DFT results

cyclo[C(C(CH2)(CH3))CHCHC(CH3)CHCH]_ad + O_ad → cyclo[C(C(CH)(CH3))CHCHC(CH3)CHCH]_ad + OH_ad on the (0001) surface of Ru | harmonic transition-state theory on r2SCAN+rVV10//rev-vdW-DF2 (remark: the same calculation in rev-vdW-DF2 missed its lab check on barriers) | log10 of the forward rate constant in s⁻¹ (200 °C, per site at unit coverages): -4.0 | log10 of the forward rate constant in s⁻¹ (300 °C, per site at unit coverages): -0.9 | log10 of the forward rate constant in s⁻¹ (400 °C, per site at unit coverages): 1.2 | log10 of the backward rate constant in s⁻¹ (300 °C, per site at unit coverages): 3.3
the reaction Al(CH3)2Cl* + TaF5* → Al(CH3)2ClF* + TaF4* on Al-terminated Al3Ta(110) | harmonic transition-state theory on RPBE//rev-vdW-DF2 (remark: further bonds break past the saddle) | log10 of the forward rate constant in s⁻¹ (200 °C, per site at unit coverages): 8.9 | log10 of the forward rate constant in s⁻¹ (300 °C, per site at unit coverages): 9.6 | log10 of the forward rate constant in s⁻¹ (400 °C, per site at unit coverages): 10.0 | log10 of the backward rate constant in s⁻¹ (300 °C, per site at unit coverages): 1.3